Formula, Space group, Method, ΔH_f [eV per atom]
Rh2Pd3, I4/mmm, HSE06, 0.11
In5Al3N8, Cm, MACE-MPA-0 (machine-learned potential), -0.46